Compound & Symmetry & Case & Functional & Remark & Result \\
\hline
SrRh6Ge3Si & P-6m2 & neutral C interstitial, 33-site supercell & r²SCAN & - & maximum host-atom displacement Δr_max 0.331 angstrom \\
Ba2CaTaO6 & C2/m & neutral vacancy on the Ba sublattice, supercell size: 30 atoms, reference: pure elements & AM05 & doubtful: it includes the strain energy of another functional's geometry & formation enthalpy 8.98 eV \\